F3 O1 Ru1 (space group No. 19), at a temperature of 600 K
functional: r²SCAN
frequency below which heat is carried (50%): 56 cm-1
frequency below which heat is carried (90%): 274 cm-1

Ba2MgO3 (space group C2/c), at 300 K
functional: r²SCAN
lattice thermal conductivity (a): 2.2 W/(m K)
lattice thermal conductivity (b): 1.8 W/(m K)
lattice thermal conductivity (c): 2.2 W/(m K)